Calculated properties

Crystal; Space group; Method; Remark; Result
KPd₃O₆; Cmcm, no. 63; PBEsol; -; formation energy -0.69 eV per atom
Li₃Mn₂OsO₆; C2/m, no. 12; r2SCAN; the magnetic order is undecided; net magnetic moment 0.58 μB per atom
Li₈MgGe; R3m, no. 160; PBE; -; formation energy -0.15 eV per atom
V₃Be; Pm3̄n, no. 223; PBE; -; volume 12.3 Å³ per atom